Simulation summary

formula, symmetry, theory, theoretical bandgap energy [eV]
Sc6GeTe3S2, C2/m, r2SCAN, 0.00